Computed values

Formula, Symmetry, System, Theory, Remark, Result, expt.
tetragonal ordered SrHf0.5Ti0.5O3, "P4mm, No. 99", -, PBE, doubtful, mh* (harmonic average over directions) 1.454 m_e, -
cubic CuBr, "Fm-3m, No. 225", -, GFN1-xTB (tight binding), doubtful, mh* (harmonic average over directions) 1.703 m_e, CuBr (F-43m): hole mass = 1.4 m_e (weighted average)
rhombohedral ordered Ge1.5Si1.5N4, "R3, No. 146", -0.5% biaxial strain in the (0001) plane, PBE, doubtful, mh* (harmonic average over directions) 1.371 m_e, -
KI, Fm-3m, at 4.5 GPa, r²SCAN, -, mh* (harmonic average over directions) 0.813 m_e; m.p. 1292 K, KI (Fm-3m) at ambient pressure: melting point = 680 °C
Mg2CdZn3Se6, P3m1, -, mBJ, -, mh* (harmonic average over directions) 0.626 m_e, -
Sn2SbTaO6, I4/m, -, PBE, -, mh* (harmonic average over directions) 0.394 m_e, -
tetragonal NbGaSr2O6, "P4/mmm, No. 123", -, LDA, -, mh* (harmonic average over directions) 1.287 m_e, -
InGaAlN3, Imm2, -, PBEsol, -, mh* (harmonic average over directions) 0.358 m_e, -
monoclinic Al4GaBN6, "Cm, No. 8", -, PBE, -, mh* (harmonic average over directions) 0.785 m_e, -
CdZnW2O8, P2, -1.5% biaxial strain in the (100) plane, PBEsol, doubtful, mh* (harmonic average over directions) 1.043 m_e, -
Sc2SnHfO6, R-3, at 3 GPa, r²SCAN+rVV10, -, mh* (harmonic average over directions) 1.477 m_e, -
monoclinic Al6GaP7, "Cm, No. 8", -, r²SCAN, -, mh* (harmonic average over directions) 0.344 m_e, -
pyrochlore La2Ti2O7, Fd-3m, -, r²SCAN, -, mh* (harmonic average over directions) 0.677 m_e, -
rhombohedral Cu3ScSe3, "R-3, No. 148", at 10 GPa, r²SCAN, -, mh* (harmonic average over directions) 0.322 m_e, -
orthorhombic InBiS2Te, "Imm2, No. 44", at 1 GPa, LDA, doubtful, mh* (harmonic average over directions) 2.100 m_e, -
3C-SiC, F-43m, -, GFN1-xTB (tight binding), -, mh* (harmonic average over directions) 0.725 m_e, hole mass = 0.45 m_e (3C)
trigonal PbSnZnCl6, "P312, No. 149", -, r²SCAN, doubtful, mh* (harmonic average over directions) 0.692 m_e, -
monoclinic ZnCd5SSe5, "Cm, No. 8", -1.2% uniaxial strain along [010], r²SCAN, -, mh* (harmonic average over directions) 0.265 m_e; E_strain 0.677 meV per atom; tension-positive uniaxial stress -0.594 GPa, -
monoclinic HgCd2BeSe4, "Pm, No. 6", -, SCAN, -, mh* (harmonic average over directions) 0.216 m_e, -
trigonal Ba2OSe, "P3m1, No. 156", -, PBE, doubtful, mh* (harmonic average over directions) 2.269 m_e, -
orthorhombic Ti3SrBa2O9, "Pmm2, No. 25", -, vdW-DF-cx, doubtful, mh* (harmonic average over directions) 1.221 m_e, -
Sr2CP2Cl2, C2/m, -, PBE, -, mh* (harmonic average over directions) 0.851 m_e; arithmetic mean of the Voigt and Reuss shear moduli 8.73 GPa; Hill Young's modulus EH 23.93 GPa; Poisson's ratio (Voigt–Reuss–Hill average) 0.370; vL (polycrystal) 3.923 km/s, -
half-Heusler HfPtGe, F-43m, -, PBE, -, mh* (harmonic average over directions) 0.297 m_e; arithmetic mean of the Voigt and Reuss shear moduli 61.00 GPa; Hill Young's modulus EH 161.2 GPa; C11 207.1 GPa; C12 121.8 GPa, -
cubic ordered RbBr0.75Cl0.25, "Pm-3m, No. 221", -, PBE, -, mh* (harmonic average over directions) 1.591 m_e; arithmetic mean of the Voigt and Reuss shear moduli 6.61 GPa; Hill Young's modulus EH 16.82 GPa; C11 28.03 GPa; C12 4.51 GPa, -